Simulation summary

r2SCAN+SOC gives the point defect $\mathrm{Ti_{Hf}}$ (14-fold site) in Hf$_{3}$P [I$\bar{4}$] (4.17% Ti-doped) a N(E) within ~0.4 eV of E$_{F}$ of 0.631 states/eV per atom. PBEsol gives a neutral Nb vacancy (site 3 of 4) in Ta2Nb4C3 [Cm] (27-atom cell) a N(E) within ~0.4 eV of E$_{F}$ of 0.498 states/eV per atom. HSE06 gives the point defect $\mathrm{Vac_{Te}}$ (q = 0) (6-fold site) in La$_{4}$Te$_{7}$ [Cmm2] (calculated in a cell of 33 atoms) a N(E) within ~0.4 eV of E$_{F}$ of 0.149 states/eV per atom. PBEsol gives As substituting for Ge (4-fold site) in Ca2Ir4InGe3 [P-4m2] (6.67% As) a N(E) within ~0.4 eV of E$_{F}$ of 0.414 states/eV per atom. vdW-DF2 predicts that InZrN$_{2}$ [P4/nmm] has a N(E) within ~0.4 eV of E$_{F}$ of 0.197 states/eV per atom. r2SCAN gives the point defect $\mathrm{Cr_{Al}}$ in AlB$_{2}$ [P6/mmm] (12.5% Cr-doped) a N(E) within ~0.4 eV of E$_{F}$ of 0.148 states/eV per atom and a degree of spin polarisation around E$_{F}$ of -7.39 %. vdW-DF3-opt1 predicts that Ag substituting for Sn in D019 Ti3Sn [P63/mmc] (25% Ag) (remark: doubtful: the average over energy may be far from the value at the Fermi level itself, and can even change the other way) has a N(E) within ~0.4 eV of E$_{F}$ of 1.263 states/eV per atom. optB86b-vdW predicts that the point defect $\mathrm{Pb_{Si}}$ in MnP-type PtSi (25% Pb-doped) has a N(E) within ~0.4 eV of E$_{F}$ of 0.338 states/eV per atom.